{"compound": "a-InGaZnO4 cooled at a rate of 3 × 10¹² K/s", "system": "O atom (bonded to 1 In, 2 Ga and 1 Zn; 2.84 Å from the defect) at an O vacancy (charge +2; the missing O was bonded to 3 In; nearest metals In at 2.3 Å, In at 2.6 Å, In at 2.7 Å, Ga at 2.8 Å and Ga at 3.1 Å)", "method": "r²SCAN", "remark": "not checked against measurements; a learned potential made the glass; without the cell's charged background, about 0.2 eV higher per unit of positive charge; with the core hole its sign may differ", "initial-state O 1s core-level binding energy shift relative to the O average in the defect-free film [eV]": 0.51, "O 1s binding energy shift in the initial-state approximation, relative to the same atom without the defect [eV]": 0.54}
{"compound": "orthorhombic LaTe2", "space_group": "Pma2", "system": "r2SCAN-relaxed structure, b < a < c", "method": "LAK + Boltzmann transport with a constant mean free path", "remark": "the same calculation in r2SCAN missed its lab check; without dispersion, so weakly bound layers or chains may lie too far apart; its Fermi surface is small, so slight doping could change this greatly; so anisotropic that a polycrystal's value can lie far from the mean", "Hall carrier density at 295 K from the absolute value of the average Hall coefficient [×10²² cm⁻³]": 0.0118, "μ_Hall/ℓ (T = 295 K, MFP ℓ in nm) [cm2/V·s]": 8.20}
{"compound": "amorphous HfO2 with 6.7 OH per nm²", "system": "reaction OH* + Hhfac → hfac* + H2O (Hhfac = hexafluoroacetylacetone (enol)), 1.19 nm² cell, gas at 10 Pa", "method": "transition-state theory on HSE06-D3(BJ)//r2SCAN+rVV10", "remark": "not checked against measurements; one patch of a glass that a learned potential made; other bonds change too; with estimated vibrations", "Arrhenius activation energy of the gaseous product's desorption step, 250 °C [eV]": 1.73, "log10 k in s⁻¹ for the product desorption step at 250 °C": -1.5}
{"compound": "Fe single atom + 2 V_Se2 (adjacent columns) in free-standing 1H-MoSe2 monolayer", "system": "at the top of the penetration barrier", "method": "r2SCAN+rVV10", "sheet deformation energy [eV]": 0.32}
{"compound": "amorphous In-Ga-Zn-O (In:Ga:Zn = 1:1:2)", "system": "O atom (neighbours Zn at 1.95 Å (which has 4 O), Zn at 1.99 Å (5 O), Zn at 2.06 Å (5 O), In at 2.16 Å (6 O)), pristine structure from quench run 6", "method": "r²SCAN", "remark": "not checked against measurements; a learned potential made the glass", "initial-state O 1s core-level binding energy shift relative to the O average in the defect-free film [eV]": -0.37}
{"compound": "CH3NCH adsorbed on N-terminated ε-TaN(10-11)", "method": "rev-vdW-DF2", "remark": "this method missed its lab check", "formation energy relative to CH4(g), NH3(g) and H2(g) [eV]": 0.09}
{"compound": "sapphire (Al2O3)", "system": "defect pair of a C dopant on an O site and a Si dopant on an Al site (C_O–Si_Al), charge -3, C1 symmetry, local vibrational mode: the highest of 2, shared by the defect's C and Si", "method": "HSE06 at r2SCAN's lattice", "remark": "its lab check passed, but had no case like this", "harmonic frequency ω [cm-1]": 1127}
{"compound": "separation of gas-phase Ag(OH) into neutral Ag and OH fragments", "method": "CCSD(T)//ωB97X-D3(BJ)", "remark": "not checked against measurements", "bond dissociation energy at 0 K [eV]": 2.39}
{"compound": "V adatom on free-standing graphene with a divacancy having 4 edge C atoms substituted by O", "system": "in its most strongly bound position", "method": "r2SCAN+rVV10", "distance from the sheet's mid-plane [Å]": 0.00, "q_Bader(V) [e]": 1.78, "V magnetic moment (Hirshfeld) [μB]": 0.86, "total magnetization [μB]": 1, "r_min(V–O) [Å]": 1.85, "r_min(V–C) [Å]": 1.88}
{"compound": "a-SiO2 surface with an areal OH density of 4.1 × 10¹⁴ cm⁻²", "system": "reaction O-H* + SiH(NMe2)3 → O-Si(NMe2)3* + H2 (first ligand exchange), simulation cell of area 1.45 nm²", "method": "r2SCAN+rVV10", "remark": "one patch of a glass that a learned potential made", "H-H distance at the transition state (a bond that the reaction forms) [Å]": 0.83, "TS bond length of the new Si-O bond [Å]": 2.37, "saddle-point distance R(O···H) of the bond broken in the reaction [Å]": 1.55, "saddle-point distance R(Si···H) of the bond broken in the reaction [Å]": 1.83, "saddle-point imaginary-mode frequency (lower bound) [cm-1]": 481}
{"compound": "gas-phase reaction ZrBr3 → ZrBr2 + Br", "method": "PBE0-D3(BJ)", "remark": "not checked against measurements; a ground state's spin is unsure", "bond-breaking enthalpy at 298 K [kJ mol⁻¹]": 438.6, "ΔS(298 K, 1 bar) for the reaction [J/(mol K)]": 136}
{"compound": "Si", "system": "substitutional Rh impurity (Rh_Si)", "method": "DD-RSH-CAM", "remark": "not converged with the cell's size; less sure for a partly filled d or f shell", "(0/-) thermodynamic transition level above the valence band edge [eV]": 0.96, "(0/-) thermodynamic transition level below the conduction band edge [eV]": 0.13, "experiment": "Si (Fd-3m): defect level below the conduction band = 0.31 eV (for Rh, acceptor, substitutional)"}
{"compound": "WI5⁺ formation from gas-phase WI6 (e⁻ + WI6 → WI5⁺ + I + 2e⁻)", "method": "ωB97M-V//ωB97X-D3(BJ)", "remark": "not checked against measurements; a ground state's spin is unsure; the neutral has a lower form", "0 K thermochemical threshold energy [eV]": 8.40}
{"compound": "beta-MoSi2", "space_group": "P6222", "system": "interstitial Ni", "method": "HSE06", "Ni–Si nearest-neighbour bond length for charge 0 [Å]": 2.03}
{"compound": "the reaction Al(CH3)2ClF* → Al(CH3)ClF* + CH3* on Al3Ta(110)", "method": "non-spin-polarized r2SCAN+rVV10//rev-vdW-DF2 in VASP", "remark": "the same calculation in rev-vdW-DF2 missed its lab check; these minima needn't be the lowest", "forward energy barrier measured from the nearest reactant-side minimum along the reaction path [eV]": 0.494, "intrinsic reverse barrier from the local minimum adjoining the transition state on the product side [eV]": 1.083}
{"compound": "the reaction SiFN(CH3)2* → N(CH3)2* + SiF* on Si-terminated MnP-type RhSi(011) (axes b < a < c)", "method": "harmonic transition-state theory on optB88-vdW//rev-vdW-DF2", "remark": "the same calculation in rev-vdW-DF2 missed its lab check on barriers", "log10 of the forward rate constant in s⁻¹ at 200 °C": 6.8, "log10 of the forward rate constant in s⁻¹ at 300 °C": 8.0, "log10 of the forward rate constant in s⁻¹ at 400 °C": 8.9}